compound	space group	system	functional	remark	result
trigonal InAgAu$_{2}$Co	P3m1, No. 156	-	hybrid DFT (HSE06)	without LO-TO splitting	highest zone-center phonon 190 cm-1
Ti2Mo	Cmcm	-	hybrid DFT (HSE06)	-	calculated band gap 0.00 eV
Na2CdSnSe3S	P1	-	DFT (PBEsol)	-	electron effective mass 0.23 m_e
monoclinic AgGeSeS$_{2}$	C2/m, No. 12	-	HSE06+D3(BJ)	-	volume 22.0 Å³/atom
tetragonal ordered Sr$_{0.5}$Ca$_{0.5}$TiN$_{2}$	P4mm, No. 99	-	DD-RSH-CAM	-	calculated smallest direct gap 2.180 eV
monoclinic Sr$_{2}$H$_{4}$SeS$_{3}$	Cm, No. 8	-3% strain applied along the [001] axis	r²SCAN+D3(BJ)	-	lattice constant a 14.34 Å; lattice constant b 4.758 Å; lattice constant c 7.847 Å; density 2.653 g/cm³; mean distance to the nearest neighbour 1.694 Å; shortest distance from S to its first shell of neighbours 1.341 Å
rhombohedral Mg$_{2}$PH	R$\bar{3}$m, No. 166	-	HSE12	-	calculated smallest direct gap 3.857 eV
rhombohedral In$_{6}$Ni$_{2}$CuPd$_{3}$	R$\bar{3}$, No. 148	in the unit cell of Pd$_{3}$CuAu$_{2}$In$_{6}$	DFT-LDA	-	density of states within about 0.4 eV of the Fermi level 0.458 states/eV per atom
trigonal ordered SnS$_{1.25}$Te$_{0.75}$	P3m1, No. 156	-	rVV10	-	lattice constant a 3.894 Å; lattice constant c 24.71 Å; density 5.207 g/cm³; mean distance to the nearest neighbour 2.772 Å
monoclinic TaScO$_{4}$	C2/c, No. 15	-	hybrid DFT (HSE06)	-	calculated band gap 5.43 eV
tetragonal Ru$_{2}$YLuSi$_{2}$	P4mm, No. 99	-	DFT (r2SCAN)	-	density 7.727 g/cm³; mean distance to the nearest neighbour 2.589 Å; lattice constant a 4.189 Å; lattice constant c 6.395 Å; mean distance from the Lu site to its 10 nearest neighbours 3.018 Å
cubic SnAgSb	F$\bar{4}$3m, No. 216	+0.75% strain applied along the [001] axis	DFT (PBEsol)	-	lowest optical phonon at the zone centre (negative if imaginary) 67.63 cm⁻¹
Hf2ZnN	P63/mmc	-	DFT (PBEsol)	-	lowest optical phonon at the zone centre (negative if imaginary) 47.76 cm⁻¹
trigonal YLiSTe	P3m1, No. 156	-	DFT (r2SCAN)	-	hole mass (harmonic mean over directions) 0.408 m_e
rhombohedral Cd$_{2}$RbBO$_{3}$Cl$_{2}$	R32, No. 155	-	hybrid DFT (HSE06)	-	highest zone-centre vibration of the computed cell 1261 cm⁻¹
monoclinic In$_{3}$PdSr$_{2}$	Cm, No. 8	-	DFT (PBEsol)	without LO-TO splitting	highest zone-center phonon 149 cm-1